DFT results

Compound & Space group & Theory & Remark & Theoretical bandgap [eV] \\
\hline
SnInAu2Ba & #129 & r²SCAN & - & 0.00 \\
YHS & #187 & HSE & - & 2.50 \\
Cs3Hg2CdCl9 & P-3m1 & HSE & - & 1.27 \\
Cr2PrRbO8 & #164 & HSE & 4f levels left out & 4.10 \\
ZnCoCa2N & #123 & r²SCAN & - & 0.00 \\
BaFeIrO6 & P312 & HSE & - & 0.77 \\
Al5Zn4Ag & #12 & r²SCAN & - & 0.00 \\
AlMg6S8 & #225 & r²SCAN & - & 0.00 \\
ordered MoAs0.5P1.5 & #8 & HSE & - & 0.00 \\
AcIn2NaBr6 & #146 & HSE & - & 4.15 \\
LiRhC2O6 & #148 & HSE & - & 3.93 \\
Al2YbSi2 & #164 & HSE & - & 0.00 \\